r²SCANh run on UCu2P2O10 (C2/m), Cl substituting for O (site 4 of 4), 1 in 20 finished: theoretical widest band gap in the vicinity of the Fermi level = 2.111 eV, theoretical occupied-unoccupied gap = 0.000 eV
r²SCAN+D3(BJ)-ATM+SOC run on CdZn3Te4 (R3m, no. 160), neutral Te vacancy (site 1 of 4), vs. pure elements, 32 atoms/cell (remark: doubtful: it includes the strain energy of another functional's geometry) finished: ΔEf = 3.27 eV
HSEsol run on V2Pd3Au3 (Fmmm) finished: theoretical band gap = 0.00 eV
DFT-HSE06 run on MgRuNiAl(110) slab (F-43m, no. 216), thickness t = 4.2 Å finished: DOS within ~0.2 eV of EF = 0.550 states/eV per atom
DFT (LDA) run on perovskite CsCaH3 finished: cell volume per atom = 17.9 Å³/atom
DFT-PBEsol run on Mg5In2Ga (C2/m, no. 12) finished: DOS within ~0.4 eV of EF = 0.372 states/eV per atom
DFT-HSE06 run on BeAg2I4(101) slab (I-42m, no. 121), thickness t = 5.6 Å finished: surface energy σ = 0.06 J m-2
DFT-HSE06 run on Zr2FeSi2 (P4/mbm) finished: DOS within ~0.2 eV of EF = 0.347 states/eV per atom
DFT-r2SCAN run on BaAlGaSe4 (Ama2, no. 40) finished: enthalpy of formation = -1.41 eV/atom
DFT-r2SCAN run on CoPt2Cu, (110) thin film, around 8 Å in thickness finished: total magnetic moment per atom = 0.70 Bohr magnetons per atom
HSE06+D3 run on orthorhombic SiSe2, Cu-on-Si substitution, substituted fraction x = 1/12 finished: theoretical widest band gap in the vicinity of the Fermi level = 1.693 eV, total spin moment ms of the cell = 1 μB, maximum atom-resolved spin moment = 0.144 μB; vs measured: undoped SiSe2 (phase not stated): band gap = 2.4 eV
DFT-r2SCAN run on zinc-blende MnSe (F-43m) finished: shear modulus (VRH average) = 14.30 GPa, Hill-averaged Young's modulus = 39.56 GPa, elastic stiffness coefficient c11 = 68.75 GPa, elastic stiffness coefficient c12 = 50.48 GPa, elastic stiffness coefficient c44 = 19.30 GPa, maximum atom-resolved spin moment = 4.492 μB
MACE-MPA-0 (machine-learned potential) run on LaY3In2 (Pmc21, no. 26) finished: cell volume per atom = 29.7 Å³/atom
DFT-HSE06 run on YPd5Al2 (I4/mmm, no. 139) finished: DOS within ~0.2 eV of EF = 0.216 states/eV per atom
BEEF-vdW run on BaLa8Ir4 (P-1, no. 2) finished: DOS within ~0.4 eV of EF = 0.958 states/eV per atom
DFT-PBEsol run on ZrCuGa (F-43m, no. 216) finished: K0 = 125 GPa